Relaxed structures from a DFT study of interstitial Ga near the interface of amorphous SiO2 on amorphous InGaZnO4 (model 2)

They can include metastable forms and reference structures, such as a clean host or a free molecule. Learned potentials proposed many of the starting structures, and made any amorphous part.

A periodic cell (Ga21In20O150Si35Zn20, charge +3), relaxed in r2SCAN:
246
Lattice="11 0 0 0 11 0 0 0 26.7144" pbc="T T T"
In 0.133 9.063 0.047
Zn 8.952 1.051 0.199
O 6.951 1.5 0.155
In 8.897 6.29 0.188
O 3.484 9.011 0.162
O 6.776 4.093 0.466
Zn 10.564 3.438 0.638
O 6.956 7.072 0.835
O 6.862 9.649 1.032
O 9.78 10.478 0.993
O 4.561 6.216 1.11
Ga 2.571 10.551 1.14
Zn 2.831 7.439 1.158
O 9.959 7.715 1.335
Zn 6.109 0.452 1.554
Zn 2.204 2.654 1.649
O 9.346 2.345 1.717
O 4.255 0.039 1.82
O 1.461 9.182 1.826
O 0.804 4.167 2.043
O 8.993 5.263 2.016
O 1.603 0.911 2.12
Zn 0.056 6.295 2.282
In 8.64 9.229 2.337
Zn 10.534 0.771 2.443
In 7.799 3.47 2.549
O 3.597 3.426 2.639
In 5.825 6.828 2.736
O 1.9 6.766 2.766
O 6.51 1.896 3.179
In 2.938 5.125 3.514
O 7.652 7.67 3.509
Ga 4.548 10.289 3.506
O 8.936 10.878 3.541
O 6.752 5.115 3.623
Ga 1.699 8.564 3.602
O 3.601 8.748 3.665
Ga 8.617 5.933 3.793
O 6.366 10.226 3.76
Zn 4.692 2.407 3.868
In 0 3.649 3.903
O 0.14 1.658 4.215
O 10.345 6.49 4.211
Zn 1.88 0.823 4.26
O 4.491 6.378 4.309
O 9.032 4.032 4.358
O 3.836 0.68 4.487
Ga 7.313 0.716 4.496
O 0.955 10.006 4.584
O 1.534 4.612 5.109
Zn 10.054 0.117 5.166
Zn 6.922 8.731 5.181
O 4.344 3.837 5.254
Ga 5.725 5.168 5.326
O 1.806 7.738 5.427
Ga 3.723 7.8 5.473
O 8.622 1.413 5.644
O 5.056 9.066 5.946
O 6.622 6.762 6.083
O 8.395 9.598 6.074
O 6.178 1.01 6.205
Ga 2.733 3.6 6.216
In 0.246 6.349 6.167
O 2.349 1.795 6.289
O 6.918 4.21 6.424
Ga 1.088 9.515 6.439
In 4.288 0.131 6.533
In 9.024 3.306 6.462
O 10.992 0.005 6.898
O 9.461 5.378 6.883
O 3.992 6.649 6.946
O 2.724 9.823 7.204
Zn 7.933 0.412 7.323
Ga 7.696 5.829 7.305
Ga 0.859 1.519 7.44
Zn 6.235 2.641 7.401
O 10.933 3.113 7.402
O 10.895 8.316 7.381
Zn 5.559 7.757 7.499
Ga 9.066 8.845 7.598
O 2.885 4.136 7.932
O 8.094 2.29 8.149
O 1.075 6.063 8.16
O 8.203 7.4 8.323
Ga 3.003 6.014 8.365
O 4.422 0.636 8.583
O 8.395 10.136 8.772
Zn 3.364 2.496 8.906
Zn 0.22 4.418 8.875
O 7.227 5.223 9.036
O 5.423 8.766 9.035
O 1.677 1.45 9.077
O 5.418 3.054 9.063
Ga 0.678 7.834 9.224
In 3.533 9.726 9.176
O 2.584 7.732 9.476
O 4.246 5.817 9.769
Ga 8.733 6.165 9.811
Ga 8.627 2.691 9.867
Ga 5.693 4.662 9.933
O 0.531 9.596 9.997
O 10.002 1.495 10.12
Zn 9.82 10.557 10.07
O 9.516 4.38 10.155
O 10.326 7.094 10.189
In 6.991 8.915 10.368
In 5.264 1.336 10.5
Ga 0.722 1.955 10.548
O 1.047 3.814 10.772
O 3.658 2.616 10.87
O 7.374 2.131 11.122
Ga 3.757 7.069 11.145
O 3.498 10.598 11.057
O 7.894 7.093 11.177
O 6.089 10.619 11.329
O 8.715 9.723 11.532
Ga 2.735 3.914 11.676
O 5.941 4.74 11.749
In 1.574 10.104 11.746
O 5.349 7.885 11.863
Zn 10.557 4.638 11.959
O 0.923 1.095 12.127
O 3.036 5.671 12.223
O 2.729 8.253 12.231
In 9.666 7.939 12.263
In 7.6 0.362 12.517
Zn 6.954 3.385 12.688
O 10.816 6.301 12.799
In 6.72 6.4 12.805
In 4.393 9.644 12.794
Zn 1.499 7.034 13.165
O 0.32 9.058 13.282
O 2.547 3.431 13.433
O 6.174 1.854 13.495
O 8.109 4.739 13.526
O 10.349 3.462 13.627
O 8.191 7.586 13.84
O 2.461 10.456 13.796
O 9.009 0.751 13.858
In 0.944 2.089 13.941
O 5.671 10.488 14.172
In 3.479 5.052 14.29
O 5.283 6.214 14.404
Si 1.143 9.842 14.486
Si 9.183 4.106 14.6
Si 5.633 0.999 14.779
O 0.183 0.069 14.997
O 2.181 6.496 15.059
Si 9.534 0.008 15.165
O 4.16 1.498 15.241
O 8.959 9.524 15.339
Si 8.178 8.124 15.371
O 8.297 3.054 15.458
O 4.029 8.232 15.604
Si 5.305 7.231 15.708
O 1.668 2.464 15.769
O 9.862 5.039 15.756
O 6.607 8.143 15.792
O 1.427 8.895 15.751
Si 2.524 7.756 16.047
O 6.615 1.172 16.07
Si 3.195 2.387 16.168
O 3.925 3.954 16.167
O 9.21 0.823 16.515
Si 7.996 1.888 16.534
O 8.888 7.264 16.52
O 5.096 6.213 16.951
Si 9.405 5.854 17.088
Si 4.657 4.744 17.448
O 2.546 7.497 17.626
O 3.213 1.925 17.704
O 8.235 5.099 17.916
O 7.978 2.459 18.048
O 5.913 3.918 17.964
O 10.568 6.161 18.17
O 0.788 0.742 18.406
Si 7.416 3.877 18.568
O 3.597 4.843 18.639
Si 2.047 1.742 18.801
Si 2.565 7.909 19.189
O 9.887 9.736 19.247
O 1.401 3.154 19.257
O 2.968 9.45 19.446
Si 10.87 0.023 19.544
Si 10.859 6.525 19.724
O 1.127 7.514 19.792
O 2.893 1.064 20.015
O 3.636 7.045 20.021
Si 3.762 5.452 20.137
O 7.419 3.971 20.197
O 9.911 1.109 20.304
O 0.109 5.12 20.522
O 9.696 7.393 20.477
Si 2.546 10.578 20.536
Si 1.252 3.968 20.643
Si 9.299 8.959 20.583
O 5.223 5.235 20.726
O 0.946 10.501 20.656
O 2.637 4.725 21.034
O 7.706 8.988 20.965
Si 6.415 4.418 21.387
Si 9.352 0.578 21.731
O 7.727 0.511 21.831
O 0.968 2.848 21.784
O 9.79 9.968 21.828
O 3.184 10.396 21.992
O 5.78 3.136 22.146
Si 7.249 9.982 22.185
O 5.668 9.78 22.33
O 7.055 5.388 22.522
O 9.951 1.522 22.898
Si 4.411 10.519 22.998
Si 0.379 2.245 23.139
O 4.875 1.01 23.394
Si 5.219 2.559 23.518
O 8.615 7.346 23.548
O 9.31 4.942 23.7
Si 7.984 5.87 23.721
O 7.876 9.768 23.705
O 1.27 1.187 24.014
O 3.826 3.266 24.054
O 0.342 3.476 24.189
O 0.835 6.009 24.262
Si 8.891 8.712 24.379
O 3.961 9.836 24.391
Si 10.684 4.882 24.517
O 6.353 2.859 24.682
O 3.249 7.293 24.814
O 10.381 9.048 24.818
O 7.27 5.805 25.235
Si 2.019 6.343 25.327
Si 4.004 8.618 25.406
Si 1.092 1.219 25.629
Si 3.308 3.424 25.571
O 5.592 8.21 25.639
O 2.736 4.92 25.797
O 8.223 8.37 25.881
O 10.26 4.931 26.111
O 10.668 1.767 26.179
O 2.193 2.377 26.198
Si 6.197 2.819 26.293
O 1.523 10.793 26.273
O 4.583 3.042 26.534
O 1.345 7.089 26.595
Si 6.807 8.491 26.647
Ga 5.931 5.704 26.651

A periodic cell (Ga21In20O150Si35Zn20, charge +3), relaxed in r2SCAN:
246
Lattice="11 0 0 0 11 0 0 0 26.7144" pbc="T T T"
In 0.009 9.06 0.063
Zn 9.067 1.194 0.182
In 8.606 6.117 0.202
O 3.525 8.961 0.175
Zn 10.77 3.541 0.652
Zn 5.923 0.278 0.758
O 6.701 4.029 0.751
O 6.627 6.997 0.916
O 6.762 9.572 0.858
O 9.727 10.565 0.978
Ga 2.574 10.492 1.08
Zn 2.651 7.477 1.188
Ga 4.947 4.503 1.286
O 9.729 7.798 1.308
O 4.274 0.195 1.624
Zn 2.387 2.52 1.672
O 9.496 2.464 1.746
O 4.112 6.062 1.677
O 1.434 9.179 1.81
O 1.682 0.851 2.14
O 1.126 4.005 2.114
O 9.067 5.334 2.11
In 8.465 9.328 2.267
Zn 10.576 0.746 2.435
O 3.924 3.474 2.454
Zn 10.772 6.682 2.48
In 7.902 3.494 2.644
In 5.6 7.16 2.809
O 1.664 6.819 2.852
O 6.609 2.036 3.337
O 3.825 8.732 3.262
Ga 4.659 10.382 3.294
In 2.851 5.178 3.428
O 7.542 7.762 3.502
O 8.982 10.884 3.542
O 6.652 5.194 3.558
Ga 1.861 8.59 3.596
O 6.429 10.245 3.72
In 10.978 3.615 3.815
Ga 8.448 6.045 3.829
Zn 4.827 2.388 3.983
O 0.16 1.635 4.199
Zn 1.92 0.827 4.281
O 3.899 0.655 4.398
O 9.066 4.103 4.416
O 4.388 6.397 4.429
O 10.118 6.697 4.384
Ga 7.371 0.735 4.462
O 1.127 9.998 4.579
O 1.492 4.617 5.058
Zn 10.07 0.118 5.167
O 4.264 3.846 5.159
Zn 6.925 8.774 5.176
Ga 5.692 5.178 5.274
O 1.891 7.743 5.456
O 8.65 1.406 5.665
Ga 3.74 7.7 5.687
O 5.039 9.025 5.913
O 6.674 6.749 6.032
O 8.378 9.628 6.099
O 6.182 1.002 6.195
O 2.367 1.769 6.23
Ga 2.683 3.598 6.17
In 0.194 6.349 6.184
O 6.872 4.197 6.385
Ga 1.132 9.487 6.428
In 4.317 0.083 6.493
In 9.051 3.285 6.472
O 0.033 10.975 6.86
O 9.473 5.319 7.032
O 4.115 6.606 7.115
O 2.758 9.791 7.213
Zn 7.928 0.401 7.324
Ga 7.677 5.777 7.286
Ga 0.889 1.492 7.417
Zn 6.237 2.627 7.397
O 10.976 3.089 7.374
O 10.902 8.303 7.364
Zn 5.719 7.747 7.531
Ga 9.068 8.838 7.597
O 2.899 4.104 7.887
O 8.094 2.293 8.149
O 1.089 6.051 8.146
O 8.151 7.401 8.283
Ga 3.001 5.957 8.418
O 4.435 0.62 8.557
Zn 0.157 4.426 8.844
O 8.414 10.129 8.783
Zn 3.38 2.477 8.877
O 7.179 5.239 9.029
O 5.458 8.785 9.03
O 1.695 1.423 9.055
O 5.428 3.031 9.067
Ga 0.688 7.828 9.227
In 3.561 9.71 9.178
O 2.59 7.716 9.5
Ga 8.704 6.165 9.785
Ga 8.624 2.678 9.874
O 4.175 5.726 9.857
Ga 5.678 4.633 9.951
O 0.534 9.586 9.997
O 10.019 1.5 10.091
O 9.494 4.38 10.145
O 10.297 7.099 10.14
Zn 9.829 10.562 10.081
In 7.001 8.927 10.387
In 5.244 1.319 10.504
Ga 0.743 1.962 10.52
O 1.048 3.821 10.75
O 3.642 2.615 10.848
O 7.377 2.122 11.13
O 3.51 10.596 11.052
Ga 3.738 7.06 11.178
O 7.888 7.094 11.166
O 6.087 10.617 11.348
O 8.72 9.73 11.541
Ga 2.738 3.928 11.663
In 1.581 10.106 11.739
O 5.946 4.726 11.76
Zn 10.557 4.637 11.941
O 5.341 7.877 11.865
O 0.924 1.095 12.1
In 9.664 7.939 12.25
O 3.002 5.679 12.262
O 2.729 8.263 12.253
In 7.593 0.368 12.533
Zn 6.967 3.379 12.703
O 10.82 6.309 12.761
In 6.719 6.392 12.803
In 4.391 9.641 12.809
Zn 1.491 7.04 13.194
O 0.324 9.056 13.28
O 2.569 3.41 13.416
O 6.158 1.859 13.499
O 8.126 4.744 13.515
O 10.369 3.475 13.615
O 9.025 0.772 13.841
O 8.19 7.584 13.823
O 2.46 10.475 13.789
In 0.956 2.084 13.917
O 5.664 10.495 14.185
In 3.461 5.039 14.307
O 5.28 6.197 14.402
Si 1.147 9.848 14.48
Si 9.202 4.115 14.591
Si 5.624 1.008 14.79
O 0.185 0.071 14.987
Si 9.537 0.017 15.148
O 2.174 6.497 15.079
O 4.156 1.506 15.269
O 8.942 9.539 15.299
O 8.315 3.054 15.437
Si 8.181 8.128 15.353
O 4.035 8.229 15.585
O 9.875 5.05 15.749
Si 5.305 7.221 15.699
O 1.44 8.906 15.746
O 1.654 2.472 15.751
O 6.612 8.128 15.78
O 6.622 1.183 16.065
Si 2.532 7.764 16.053
Si 3.171 2.39 16.182
O 3.89 3.963 16.189
O 9.214 0.821 16.501
Si 8.009 1.895 16.519
O 8.916 7.285 16.497
O 5.088 6.216 16.949
Si 9.408 5.87 17.077
Si 4.654 4.748 17.457
O 2.565 7.529 17.634
O 3.165 1.929 17.715
O 5.915 3.901 17.919
O 8.213 5.12 17.87
O 8.004 2.474 18.026
O 10.548 6.172 18.183
O 0.724 0.807 18.459
Si 7.417 3.886 18.53
O 3.635 4.859 18.678
Si 2.009 1.782 18.829
Si 2.558 7.944 19.199
O 1.403 3.213 19.275
O 9.843 9.79 19.294
O 2.955 9.486 19.462
Si 10.826 0.071 19.603
Si 10.846 6.565 19.732
O 1.105 7.567 19.772
O 2.86 1.1 20.036
O 3.618 7.077 20.039
O 7.412 3.98 20.15
Si 3.791 5.489 20.17
O 9.876 1.133 20.409
O 0.133 5.176 20.541
O 9.677 7.428 20.478
Si 9.276 8.99 20.626
Si 2.521 10.61 20.553
Si 1.265 4.02 20.667
O 0.924 10.526 20.681
O 5.261 5.316 20.76
O 7.68 9.032 20.996
O 2.666 4.75 21.063
Si 6.442 4.426 21.364
Si 9.363 0.579 21.849
O 0.965 2.889 21.797
O 9.787 9.965 21.891
O 7.744 0.511 22.014
O 5.733 3.125 22.045
O 3.156 10.441 22.011
Si 7.221 9.969 22.259
O 5.628 9.843 22.363
O 7.164 5.268 22.528
O 10.009 1.534 22.992
Si 4.368 10.573 23.031
Si 0.445 2.268 23.171
O 4.826 1.07 23.44
Si 5.196 2.618 23.445
O 9.509 4.788 23.527
O 8.713 7.203 23.539
Si 8.159 5.681 23.718
O 7.794 9.605 23.753
O 1.353 1.181 24.003
O 3.815 3.361 23.979
O 0.811 6.046 24.223
O 0.548 3.478 24.262
Si 8.814 8.551 24.421
O 3.888 9.923 24.433
Si 10.749 4.847 24.528
O 6.344 2.96 24.586
O 3.144 7.367 24.749
O 10.255 9.046 24.875
O 7.59 5.443 25.218
Si 1.946 6.426 25.298
Si 3.97 8.628 25.363
Si 3.261 3.541 25.462
O 5.538 8.222 25.467
Si 1.19 1.225 25.617
O 2.65 4.985 25.806
O 8.103 8.111 25.879
O 10.295 4.93 26.113
O 10.815 1.835 26.22
O 2.377 2.338 26.172
Si 6.328 3.011 26.184
O 1.529 10.776 26.254
O 4.651 3.381 26.439
O 1.267 7.159 26.568
Si 6.655 8.257 26.601
O 7.019 1.605 26.677

A periodic cell (Ga21In20O150Si35Zn20, charge +1), relaxed in r2SCAN:
246
Lattice="11 0 0 0 11 0 0 0 26.7144" pbc="T T T"
In 0.027 9.042 0.081
O 7.012 1.483 0.224
In 8.54 5.951 0.2
O 3.508 9.06 0.178
Zn 9.027 1.12 0.254
O 7.215 4.044 0.502
Zn 10.706 3.492 0.63
O 6.705 6.961 0.68
O 6.805 9.581 0.956
O 9.756 10.504 1.03
O 9.7 7.722 1.227
Ga 2.559 10.53 1.151
Zn 2.659 7.563 1.274
Zn 6.061 0.379 1.468
Zn 2.335 2.533 1.75
O 3.971 6.227 1.66
O 9.512 2.389 1.797
O 1.428 9.169 1.834
O 4.236 0.025 1.859
O 0.998 4.054 2.027
O 9.093 5.296 2.139
O 1.613 0.838 2.19
In 8.5 9.2 2.29
Zn 10.703 6.545 2.409
Zn 10.555 0.714 2.481
In 7.861 3.421 2.56
In 5.724 6.632 2.582
O 3.572 3.327 2.912
O 1.494 6.82 2.935
O 6.555 1.871 3.219
In 2.84 5.223 3.185
O 7.471 7.604 3.436
Ga 4.518 10.212 3.518
O 6.734 5.026 3.628
O 8.913 10.795 3.556
Ga 1.603 8.57 3.669
O 3.504 8.704 3.711
O 6.341 10.173 3.737
In 0.036 3.6 3.815
Ga 8.481 5.932 3.886
Zn 4.782 2.351 4.015
Zn 1.89 0.822 4.318
O 0.128 1.626 4.257
O 9.108 4.045 4.412
O 4.43 6.236 4.4
O 10.061 6.725 4.425
O 3.838 0.601 4.527
Ga 7.331 0.641 4.467
O 0.892 9.999 4.636
O 1.532 4.628 5.063
Zn 6.88 8.651 5.116
Zn 10.056 0.08 5.174
Ga 5.701 5.118 5.332
Ga 3.701 7.685 5.459
O 8.612 1.357 5.643
O 4.539 3.615 5.566
O 1.774 7.756 5.553
O 5.017 8.997 5.94
Ga 2.742 3.605 6.134
O 6.643 6.72 6.092
O 8.296 9.564 6.09
O 6.169 0.956 6.203
In 0.224 6.323 6.152
O 2.316 1.795 6.269
In 9.027 3.251 6.443
O 7.009 4.211 6.406
In 4.302 0.051 6.535
Ga 1.069 9.473 6.484
O 10.962 10.967 6.944
O 3.985 6.642 7.02
O 9.521 5.31 7.094
Zn 7.862 0.39 7.304
Zn 6.143 2.673 7.281
Ga 7.712 5.789 7.317
O 2.68 9.864 7.265
Ga 0.864 1.482 7.43
O 10.88 3.03 7.443
O 10.848 8.306 7.442
Zn 5.564 7.74 7.484
Ga 9.026 8.83 7.582
O 2.798 4.108 7.891
O 8.028 2.263 8.136
O 1.057 6.081 8.19
O 8.17 7.394 8.346
Ga 2.965 5.95 8.364
O 4.416 0.614 8.583
Zn 0.06 4.468 8.755
O 8.357 10.12 8.781
Zn 3.33 2.499 8.867
O 5.388 3.055 9.005
O 5.406 8.745 9.035
O 1.662 1.423 9.09
O 7.177 5.228 9.058
Ga 0.648 7.809 9.233
In 3.522 9.709 9.184
O 2.562 7.736 9.538
Ga 8.589 2.688 9.823
O 4.159 5.75 9.808
Ga 8.695 6.162 9.812
Ga 5.643 4.638 9.921
O 0.489 9.567 10.032
Zn 9.813 10.562 10.027
O 9.955 1.497 10.156
O 9.475 4.374 10.159
O 10.306 7.06 10.225
In 7.004 8.936 10.313
In 5.258 1.338 10.44
Ga 0.685 1.978 10.523
O 3.666 2.636 10.844
O 1.025 3.815 10.798
O 7.34 2.144 11.104
Ga 3.691 7.078 11.13
O 3.479 10.597 11.061
O 7.867 7.112 11.176
O 6.078 10.62 11.315
O 8.711 9.731 11.523
Ga 2.722 3.917 11.652
O 5.902 4.736 11.749
In 1.554 10.113 11.742
Zn 10.557 4.662 11.924
O 5.298 7.868 11.856
O 0.902 1.103 12.107
O 2.975 5.684 12.232
In 9.648 7.941 12.245
O 2.7 8.266 12.272
In 7.615 0.387 12.454
Zn 6.925 3.388 12.674
O 10.775 6.298 12.841
In 6.682 6.409 12.775
In 4.385 9.645 12.765
Zn 1.459 7.045 13.17
O 0.295 9.063 13.298
O 2.576 3.42 13.423
O 6.182 1.839 13.489
O 8.079 4.736 13.533
O 10.337 3.463 13.615
O 8.162 7.581 13.832
O 2.436 10.488 13.799
O 8.979 0.733 13.857
In 0.948 2.098 13.905
O 5.612 10.477 14.188
In 3.46 5.074 14.262
O 5.273 6.22 14.408
Si 1.129 9.854 14.484
Si 9.172 4.102 14.584
Si 5.617 0.993 14.762
O 0.165 0.074 15
O 2.166 6.502 15.078
O 4.157 1.534 15.232
Si 9.521 10.992 15.153
O 8.965 9.502 15.341
Si 8.165 8.112 15.36
O 8.297 3.042 15.45
O 4.021 8.241 15.606
O 1.649 2.479 15.745
Si 5.295 7.242 15.704
O 9.856 5.026 15.753
O 6.598 8.153 15.797
O 1.426 8.913 15.756
Si 2.517 7.768 16.048
O 6.598 1.158 16.058
Si 3.176 2.417 16.142
O 3.894 3.989 16.158
O 9.19 0.798 16.507
Si 7.984 1.868 16.509
O 8.861 7.242 16.513
O 5.093 6.232 16.957
Si 9.405 5.844 17.082
Si 4.658 4.754 17.432
O 2.553 7.518 17.631
O 3.194 1.967 17.682
O 5.925 3.912 17.889
O 8.255 5.074 17.925
O 7.97 2.43 18.026
O 10.569 6.178 18.159
O 0.778 0.786 18.402
Si 7.41 3.847 18.535
O 3.642 4.839 18.661
Si 2.042 1.78 18.79
Si 2.581 7.927 19.195
O 9.89 9.78 19.249
O 1.408 3.187 19.274
O 2.997 9.464 19.458
Si 10.876 0.061 19.552
Si 10.865 6.552 19.713
O 1.136 7.54 19.785
O 2.91 1.091 19.979
O 3.652 7.054 20.017
O 7.38 3.903 20.155
Si 3.796 5.463 20.154
O 9.941 1.15 20.333
O 9.696 7.429 20.444
O 0.13 5.153 20.514
Si 2.569 10.614 20.527
Si 9.305 8.998 20.59
O 0.971 10.524 20.636
Si 1.266 3.996 20.668
O 5.253 5.262 20.761
O 7.71 9.053 20.95
O 2.659 4.748 21.044
Si 6.494 4.472 21.384
O 7.766 0.559 21.845
Si 9.394 0.608 21.767
O 0.995 2.879 21.81
O 9.821 9.996 21.826
O 3.206 10.488 21.982
Si 7.247 10.034 22.187
O 5.886 3.29 22.301
O 7.324 5.523 22.292
O 5.66 9.844 22.312
O 10.027 1.527 22.932
Si 4.422 10.601 23.01
Si 0.456 2.258 23.191
O 4.947 1.082 23.366
O 9.632 5.013 23.409
O 8.869 7.479 23.364
Si 8.335 5.962 23.463
Si 5.316 2.613 23.634
O 7.854 9.79 23.686
O 1.365 1.207 24.048
O 3.925 3.282 24.203
O 0.448 3.47 24.252
O 0.936 6.013 24.3
Si 8.892 8.758 24.379
O 3.897 9.931 24.378
Si 10.784 4.894 24.52
O 6.46 2.848 24.784
O 3.203 7.374 24.837
O 7.626 5.784 24.923
O 10.33 9.229 24.859
Ga 5.647 5.801 25.086
Si 2.048 6.373 25.421
Si 3.968 8.705 25.404
O 5.566 8.32 25.48
Si 1.194 1.25 25.676
Si 3.448 3.491 25.738
O 8.139 8.298 25.776
O 2.73 4.938 25.912
O 10.209 4.913 26.058
O 10.771 1.811 26.214
O 2.356 2.351 26.278
O 1.541 10.799 26.295
Si 6.374 2.909 26.416
O 1.298 7.146 26.621
Si 6.746 8.391 26.586
O 4.752 3.15 26.691

A periodic cell (Ga21In20O150Si35Zn20, charge +3), relaxed in r2SCAN:
246
Lattice="11 0 0 0 11 0 0 0 26.7144" pbc="T T T"
In 0.078 9.13 0.15
O 3.534 8.936 0.177
Zn 9.328 1.328 0.322
O 6.949 4.403 0.481
In 8.551 6.273 0.562
Zn 10.928 3.77 0.72
O 6.823 9.67 0.723
O 7.559 1.779 0.798
Zn 6.197 0.563 0.918
O 6.487 7.07 0.902
Ga 2.72 10.535 1.11
O 9.928 10.637 1.052
Zn 2.644 7.441 1.184
O 9.742 7.899 1.41
Ga 5.231 4.671 1.503
O 4.458 0.18 1.605
Zn 2.502 2.565 1.635
O 4.052 6.107 1.783
O 1.56 9.233 1.837
O 9.892 2.669 2.019
O 1.857 0.895 2.217
O 4.138 3.359 2.205
O 1.31 4.086 2.193
O 9.071 5.365 2.333
In 8.44 9.483 2.252
In 7.922 3.321 2.411
Zn 10.769 0.754 2.534
Zn 10.752 6.856 2.679
O 1.665 6.874 2.913
In 5.553 7.271 2.852
O 6.324 4.932 3.103
O 7.554 7.798 3.345
O 3.936 8.771 3.338
Ga 4.782 10.417 3.277
In 2.853 5.168 3.416
O 9.056 10.99 3.539
O 6.695 2.14 3.596
Ga 1.983 8.604 3.624
O 6.549 10.289 3.704
Zn 4.808 2.35 3.788
In 10.926 3.571 3.762
Ga 8.502 6.022 4.08
Zn 2.026 0.825 4.341
O 0.276 1.631 4.328
O 4.007 0.622 4.442
Ga 7.471 0.763 4.543
O 9.053 4.11 4.533
O 4.475 6.385 4.497
O 10.147 6.796 4.534
O 1.204 9.976 4.598
O 4.084 3.838 4.89
Ga 5.721 4.975 4.987
O 1.417 4.635 5.102
Zn 7.094 8.733 5.078
Zn 10.14 0.032 5.198
O 7.16 6.351 5.379
O 2.031 7.726 5.525
O 8.77 1.352 5.772
Ga 3.883 7.665 5.771
O 5.28 8.924 5.975
O 8.555 9.603 5.975
Ga 2.653 3.583 6.114
In 0.257 6.262 6.22
O 6.307 0.894 6.295
O 2.45 1.746 6.279
O 6.651 4.137 6.381
Ga 1.218 9.408 6.422
In 4.437 0.023 6.513
In 9.154 3.241 6.513
O 0.132 10.891 6.901
Ga 7.62 5.685 7.121
O 9.468 5.272 7.191
O 4.338 6.661 7.237
O 2.874 9.731 7.185
O 10.932 8.232 7.35
Zn 8.016 0.368 7.374
Ga 0.954 1.432 7.412
Zn 6.256 2.558 7.436
O 0.057 3.044 7.434
Ga 9.07 8.743 7.504
Zn 5.855 7.896 7.673
O 3.046 4.111 7.8
O 7.775 7.454 7.853
O 8.119 2.303 8.174
O 1.159 5.993 8.184
Ga 3.094 5.944 8.396
O 4.441 0.618 8.571
O 8.442 10.012 8.732
Zn 3.403 2.471 8.823
Zn 0.159 4.397 8.869
O 7.151 5.25 8.947
O 1.742 1.348 9.067
O 5.476 2.979 9.124
Ga 0.673 7.757 9.19
O 5.369 8.838 9.196
In 3.486 9.748 9.206
O 2.582 7.702 9.514
Ga 8.64 6.011 9.776
Ga 8.629 2.603 9.908
Ga 5.686 4.612 9.932
O 4.169 5.684 9.896
O 10.079 7.155 9.86
Zn 9.819 10.484 10.034
O 10.028 1.423 10.07
O 0.503 9.482 10.053
O 9.454 4.313 10.208
In 5.189 1.29 10.539
Ga 0.755 1.905 10.494
In 6.919 8.903 10.505
O 1.016 3.775 10.729
O 3.599 2.613 10.814
O 7.848 7.03 11.126
O 3.47 10.617 11.089
O 7.391 2.072 11.173
Ga 3.721 7.06 11.17
O 6.037 10.617 11.443
O 8.674 9.71 11.536
Ga 2.71 3.929 11.63
O 5.968 4.69 11.739
In 1.551 10.071 11.763
O 5.331 7.85 11.919
Zn 10.527 4.563 11.952
O 0.878 1.055 12.093
In 9.622 7.925 12.177
O 2.967 5.673 12.254
O 2.729 8.261 12.267
O 10.852 6.33 12.516
In 7.58 0.367 12.559
Zn 6.942 3.341 12.715
In 6.697 6.346 12.806
In 4.359 9.635 12.839
Zn 1.464 7.037 13.18
O 0.295 9 13.301
O 2.526 3.385 13.38
O 6.103 1.839 13.524
O 8.105 4.714 13.524
O 10.361 3.473 13.626
O 9.029 0.774 13.842
O 8.19 7.537 13.787
O 2.412 10.459 13.81
In 0.934 2.043 13.891
O 5.6 10.467 14.243
In 3.406 5.008 14.285
O 5.242 6.128 14.396
Si 1.108 9.811 14.496
Si 9.178 4.084 14.598
Si 5.565 0.986 14.813
O 0.147 0.028 15.006
O 2.114 6.468 15.062
Si 9.505 10.987 15.145
O 8.868 9.524 15.247
O 4.097 1.476 15.304
Si 8.147 8.095 15.312
O 8.301 3.006 15.422
O 3.996 8.174 15.567
O 1.586 2.449 15.732
Si 5.265 7.165 15.68
O 6.578 8.063 15.731
O 9.837 5.03 15.755
O 1.407 8.876 15.763
Si 2.492 7.725 16.047
O 6.575 1.165 16.076
Si 3.095 2.369 16.187
O 3.817 3.937 16.164
O 9.166 0.767 16.507
Si 7.976 1.852 16.504
O 8.896 7.282 16.469
O 5.041 6.178 16.945
Si 9.341 5.86 17.068
Si 4.575 4.713 17.434
O 2.526 7.494 17.628
O 3.057 1.943 17.73
O 8.106 5.112 17.803
O 5.828 3.848 17.894
O 7.972 2.455 17.996
O 10.442 6.158 18.212
O 0.63 0.794 18.497
Si 7.345 3.855 18.466
O 3.513 4.827 18.62
Si 1.915 1.772 18.854
Si 2.514 7.915 19.191
O 1.288 3.186 19.325
O 9.742 9.811 19.372
O 2.919 9.454 19.463
Si 10.767 0.059 19.667
Si 10.77 6.565 19.751
O 1.059 7.529 19.761
O 2.785 1.079 20.041
O 3.581 7.036 20.016
O 7.362 3.906 20.08
Si 3.682 5.44 20.116
O 9.88 1.13 20.531
O 9.631 7.44 20.526
O 0.018 5.175 20.569
Si 2.482 10.579 20.554
Si 1.151 4.022 20.699
O 5.14 5.143 20.665
Si 9.226 8.996 20.713
O 0.887 10.458 20.687
O 2.554 4.763 21.043
O 7.643 9.037 21.125
Si 6.405 4.406 21.269
O 0.87 2.951 21.878
Si 9.382 0.56 21.97
O 9.78 9.94 21.983
O 3.138 10.425 22.003
O 7.761 0.517 22.138
O 5.89 3.184 22.196
O 7.173 5.496 22.172
Si 7.201 9.992 22.381
O 5.609 9.905 22.456
O 10.042 1.481 23.128
Si 4.314 10.63 23.056
Si 0.395 2.364 23.282
O 4.717 1.155 23.407
Si 5.197 2.659 23.531
Si 7.948 5.774 23.521
O 8.621 7.23 23.554
O 9.197 4.774 23.683
O 7.761 9.611 23.881
O 3.869 3.543 23.969
O 1.451 1.42 24.097
O 0.311 3.612 24.315
O 0.476 6.218 24.271
Si 8.784 8.535 24.509
O 3.833 9.992 24.456
Si 10.495 4.955 24.613
O 2.97 7.485 24.686
O 6.264 2.884 24.787
O 6.952 5.457 24.822
O 10.209 9.018 24.99
Si 1.734 6.581 25.234
Si 3.909 8.664 25.342
Si 3.334 3.877 25.447
O 5.482 8.226 25.4
O 2.339 5.105 25.65
Si 1.425 1.429 25.718
Si 6.329 4.229 25.683
O 8.033 7.933 25.892
O 2.66 2.548 26.194
O 4.732 4.364 26.229
O 10.02 5.032 26.203
O 1.734 10.955 26.289
O 0.084 2.036 26.407
O 1.186 7.263 26.59
Si 6.576 8.318 26.571
